[r2SCAN] CaRhSn5 [P4/mmm]: dNN(Rh–Sn) = 2.79 angstrom, dNN(Ca–Sn) = 3.30 angstrom
[r2SCAN] orthorhombic Pt2InSn intermetallic [No. 59]: reflectance trough wavelength = 480 nm, reflectivity at the bottom of the spectral dip = 43 %